formula, symmetry, functional, volume [Å³ per atom]
Sc6IrAlSn, P-6, r²SCAN, 22.0